Calculated properties

Formula  Symmetry  Method  Electron-phonon coupling constant λ  Electrons' mean free path at 300 K [nm]
W4GeSi7  Pmm2  r2SCAN  0.087  45.22
Mg6AlSn  Amm2  PBEsol  0.427  10.98